## BaSrNi2Zn2Ge4 (space group C222, No. 21), P = 8 GPa
r2SCAN results
d_max from Sr to its first coordination shell: 3.287 Å
(V − V0)/V0: -8.619 %